Calculated properties

* orthorhombic Mn<sub>3</sub>Ni<sub>2</sub>Be<sub>20</sub>Al<sub>5</sub> (Cmc2<sub>1</sub>): r²SCAN magnetization M 0.00 Bohr magnetons per atom
* cubic Th<sub>3</sub>SbAs<sub>3</sub> (P2<sub>1</sub>3): HSEsol magnetization M 0.00 Bohr magnetons per atom
* tetragonal Mn<sub>2</sub>Ir (P4/mmm): r²SCAN magnetization M 0.00 Bohr magnetons per atom
* triclinic Cu<sub>2</sub>VO<sub>5</sub> (P-1): r²SCAN magnetization M 0.25 Bohr magnetons per atom